{"formula": "(2×2) phase of fcc-site O on Ir(111) at 1/4 ML coverage", "case": "Si atom (in H4NSi3; bonded to H and N, and to O and Ir of the surface) of reacted trisilylamine (split into H4NSi3 (on Ir and O) and 5 × H (on Ir)), adsorbate coverage of 0.98 per nm²", "xc": "RPBE ΔSCF on r²SCAN+rVV10 geometries", "remark": "not checked against measurements; other products may be lower", "chemical shift of the silicon 2p3/2 binding energy relative to silicon bound to 3 H and N in SiH3(NSi2H6) vapour, after adding the work function that the surface has before adsorption [eV]": -1.23}